{"compound": "TiV2Rh", "space_group": "F-43m", "method": "r2SCAN", "shear modulus [GPa]": 76.9, "Young's modulus [GPa]": 199, "Poisson ratio": 0.30, "density [g/cm³]": 7.41, "hydrostatic bulk modulus [GPa]": 164, "universal anisotropy index": 0.23}
{"compound": "HfZrNiSi2", "space_group": "C2/m", "method": "r2SCAN", "shear modulus [GPa]": 89.7, "Young's modulus [GPa]": 229, "Poisson ratio": 0.28, "density [g/cm³]": 8.13, "hydrostatic bulk modulus [GPa]": 170, "universal anisotropy index": 0.38}
{"compound": "C12H13N3O3", "space_group": "P-1", "method": "r²SCAN+rVV10", "shear modulus [GPa]": 5.4, "Young's modulus [GPa]": 14.6, "Poisson ratio": 0.35, "density [g/cm³]": 1.51, "hydrostatic bulk modulus [GPa]": 13.5, "universal anisotropy index": 7.1}
{"compound": "Fe2Pt3Cu", "space_group": "P4/mmm", "method": "r2SCAN", "shear modulus [GPa]": 79.5, "Young's modulus [GPa]": 212, "Poisson ratio": 0.33, "density [g/cm³]": 15.3, "hydrostatic bulk modulus [GPa]": 214, "universal anisotropy index": 0.76}
{"compound": "Ni2SnTe", "space_group": "P-6m2", "method": "r2SCAN", "shear modulus [GPa]": 52.7, "Young's modulus [GPa]": 137, "Poisson ratio": 0.30, "density [g/cm³]": 8.68, "hydrostatic bulk modulus [GPa]": 115, "universal anisotropy index": 0.13}
{"compound": "Sr2Pd3Zn", "space_group": "P63/mmc", "method": "r2SCAN", "shear modulus [GPa]": 27.1, "Young's modulus [GPa]": 72.6, "Poisson ratio": 0.34, "density [g/cm³]": 7.58, "hydrostatic bulk modulus [GPa]": 75.6, "universal anisotropy index": 0.55}
{"compound": "YNi4CuSn2", "space_group": "R-3m", "method": "r2SCAN", "shear modulus [GPa]": 38.2, "Young's modulus [GPa]": 104, "Poisson ratio": 0.36, "density [g/cm³]": 8.31, "hydrostatic bulk modulus [GPa]": 114, "universal anisotropy index": 1.1}
{"compound": "Ca2YAu3", "space_group": "Cmmm", "method": "r2SCAN", "shear modulus [GPa]": 26.4, "Young's modulus [GPa]": 69.8, "Poisson ratio": 0.32, "density [g/cm³]": 9.04, "hydrostatic bulk modulus [GPa]": 65.5, "universal anisotropy index": 0.03}